r2SCAN meta-GGA predicts that Al₄Co₄Pd₆SbSc₅ (space group I4̄, #82) has a net magnetic moment μ of 0.00 μB/atom.
GW (G0W0 from r2SCAN) gives Al₂BeN₄Si (space group Pc, #7) a calculated VBM–CBM gap of 7.30 eV.
r2SCAN+rVV10 gives GePdS₆Sb₂ (space group C2/m, #12) a volumetric mass density of 4.13 g/cm^3, a decomposition energy (negative if stable) of 45 meV/atom and an E_coh per atom of 3.58 eV/atom.
r2SCAN meta-GGA gives LuO₈RbS₂ (space group P2/c, #13) a volumetric mass density of 4.45 g/cm^3, a decomposition energy (negative if stable) of -19 meV/atom and an E_coh per atom of 5.06 eV/atom.
r2SCAN meta-GGA predicts that B₂BeC₄ (space group Cm, #8) has a bulk modulus K of 183 GPa.
r2SCAN+rVV10 predicts that Y2Ge2N4Se (space group P-3) has a net magnetic moment μ of 0.00 μB/atom.
r2SCAN meta-GGA gives SrCuO (space group P-6m2) an atomic volume of 19.1 A^3/atom.
r2SCAN meta-GGA predicts that the FeNiP (303̄2) surface (space group P6̄2m, #189) has an electron work function of 4.53 eV.